DFT results

Calculations on SeSnTe (space group Immm, no. 71) (4.5 GPa) with GAM yield a calculated band-gap energy of 0.00 eV.

Calculations on BaBiNaO₆Ti (space group F4̄3m, no. 216) (biaxially strained by +0.5% in the (001) plane) with GW (G0W0@PBE) yield a calculated band-gap energy of 2.34 eV.

With HSE06 hybrid DFT, we obtain for AlIn₂Sb₃ (space group I4/mmm, no. 139) (-1.5% [110] uniaxial strain) a calculated band-gap energy of 0.00 eV.

Calculations on Ba₂BrSb (space group R3̄m, no. 166) with HSEsol yield a calculated band-gap energy of 1.40 eV.

Calculations on ordered Cd₀.₇₅Mg₀.₁₂₅Zn₀.₁₂₅S₀.₇₅Se₀.₂₅ (space group Fmm2, no. 42) (ε_biax = +3.6% in the (010) plane, all other strains zero) with HSE06 hybrid DFT yield a calculated band-gap energy of 1.82 eV.

With r²SCAN+SOC, we obtain for InPd₅ (space group C2/m, no. 12) (in the Pd₅Ag lattice) a calculated band-gap energy of 0.00 eV.

Calculations on Al₄Ni₂PtW (space group R3m, no. 160) with r²SCAN+rVV10 yield a calculated band-gap energy of 0.00 eV.

Calculations on ordered Mg₀.₅Hg₀.₅Te (space group Pmn2₁, no. 31) with DD-r²SCANH yield a calculated band-gap energy of 1.40 eV.

Calculations on BiCl₆V (space group R3̄, no. 148) (-2% [0001] uniaxial strain) with PBEsol+DMFT yield a calculated band-gap energy of 0.79 eV.

Experimentally, ZrS2 (1T, P-3m1) has a band gap of 1.68 eV. With QSGW, we obtain for zirconium disulphide (space group P6₃mc, no. 186) a calculated band-gap energy of 2.23 eV.

With SCAN+rVV10, we obtain for AlCaIrTi (space group P4/nmm, no. 129) (biaxially strained by -0.5% in the (110) plane) a calculated band-gap energy of 0.00 eV.

Calculations on BaO₅SrY₂ (space group P1̄, no. 2) (P1̄ atomic arrangement with 100% mixed pairs) with M06 yield a calculated band-gap energy of 5.22 eV.